1. amorphous InGaZnO4 of low density (5.24 g/cm³), O atom (of a hydroxyl; neighbours Ga at 1.84 Å (which has 4 O), Zn at 2.00 Å (4 O); H at 0.982 Å; 0.98 Å from the defect) at interstitial H (charge +1; as a hydroxyl; nearest metals Ga at 2.3 Å, Zn at 2.6 Å, Zn at 2.8 Å, Ga at 3.3 Å and In at 3.5 Å): r2SCAN ΔSCF (remark: a learned potential made the glass; without the cell's charged background, about 0.2 eV higher per unit of positive charge) core-level O 1s binding-energy shift (relative to its element's mean in the defect-free film) 1.85 eV